crystal; space group; system; method; result
ScTa5; Cmmm; -; PET-MAD-S 1.6 (machine-learned potential); lowest optical-branch frequency at the BZ center (negative for an imaginary mode) 63.94 cm^-1
Cd2 Sn1 Te4 Tl2; #12; on the lattice of Tl2SnZn2Te4; PBEsol; lowest optical-branch frequency at the BZ center (negative for an imaginary mode) 34.51 cm^-1
Al2 As3 In2 P1; #160; -; r²SCAN; "lowest optical-branch frequency at the BZ center (negative for an imaginary mode) 39.37 cm^-1; average lattice thermal conductivity at room temperature 16.29 W/mK; lattice thermal conductivity κ⊥ (normal to c) at room temperature 19.64 W/mK; mean phonon thermal conductivity κph at room temperature, excluding phonon-isotope scattering 16.30 W/mK"
Ag1 Pd2 Zn1; #123; -; MACE-MPA-0 (machine-learned potential); lowest optical-branch frequency at the BZ center (negative for an imaginary mode) 96.58 cm^-1
Mg4 S1 Te3; #160; -; PBEsol; "lowest optical-branch frequency at the BZ center (negative for an imaginary mode) 28.36 cm^-1; average ε∞ 5.373; isotropically averaged refractive index n(λ → ∞) 2.318; birefringence (ne − no) -0.008"
Ag1 Al1 Cu1 Sc1; #216; -; PBEsol; "lowest optical-branch frequency at the BZ center (negative for an imaginary mode) 105.5 cm^-1; electron-phonon coupling parameter 0.343; electron mean free path (EMFP) at room temperature 8.205 nm"
Ru1 Y4 Zn3; #123; -; PBEsol; "lowest optical-branch frequency at the BZ center (negative for an imaginary mode) 57.75 cm^-1; 300 K lattice-scattering resistivity in the basal plane 48.16 μΩ·cm; ρph(300 K) along c 77.09 μΩ·cm; electron-phonon coupling parameter 0.629; electron mean free path (EMFP) at room temperature 3.171 nm"
Cl4 Hg1 Li2; #121; at 0.5 GPa; r²SCAN; "lowest optical-branch frequency at the BZ center (negative for an imaginary mode) 54.47 cm^-1; average ε∞ 2.951; isotropically averaged refractive index n(λ → ∞) 1.718; birefringence (ne − no) 0.024"
La2 Mg1 O6 V1; #148; -; r²SCAN; lowest optical-branch frequency at the BZ center (negative for an imaginary mode) 48.87 cm^-1
Cu1 Nb1 Ni6; #65; -; HSE06; lowest optical-branch frequency at the BZ center (negative for an imaginary mode) 56.87 cm^-1
A15 vanadium-gallium; -; -1.5% biaxial strain in the (001) plane; PET-MAD-S 1.6 (machine-learned potential); lowest optical-branch frequency at the BZ center (negative for an imaginary mode) 104.6 cm^-1
Rb2InBiI6; R3; at 3 GPa; r²SCAN; lowest optical-branch frequency at the BZ center (negative for an imaginary mode) 11.19 cm^-1